Formula & Space group & System & Theory & Surface LUMO depth below the bulk conduction band minimum [eV] & Mean in-plane tensile surface stress [N/m] \\
\hline
Sr$_4$OCl$_6$(21$\bar{3}$0) surface & P6$_3$mc & top layer Cl, then Cl (out of SrOCl), Cl, half a layer of Sr, Sr, 2 Cl, half a layer of Sr, SrO (out of SrOCl) and Cl & r2SCAN+rVV10 & 0.17 & 0.2 \\
InPS$_4$(100) surface & I$\bar{4}$ & top layer S, then S and InP & r2SCAN meta-GGA & 0.41 & -0.3 \\